Computed values

freestanding ZrO2 membrane with (001) faces and 6 cation layers, derived from the antipolar orthorhombic Pbca polymorph, indexed on a 10.1 × 5.3 × 5.1 Å cell, bare, doped with 1 La for Zr and 1 interstitial H per 53 Å² cell, dopants in the middle layers | r2SCAN+rVV10 (remark: not checked against measurements) | avg. effective CN of La: 7.4 | average length of the bonds formed by lanthanum: 2.431 Å | average q_Bader(La): 2.16 e | shortest d(La–H): 2.89 Å | average change in bond vectors far from the dopants: 0.12 Å
free-standing (101)-oriented anatase TiO2 film (I41/amd, 6 cation layers thick), 2×1 cell, bare, doped with 1 La for Ti and 1 F for O per 39 Å² cell, dopants in the second cation layer | r2SCAN+rVV10 (remark: not checked against measurements) | avg. effective CN of La: 5.8 | average length of the bonds formed by lanthanum: 2.308 Å | average q_Bader(La): 2.22 e | mean number of cations bound to F: 2 | average length of the bonds formed by fluorine: 2.200 Å | average q_Bader(F): -0.79 e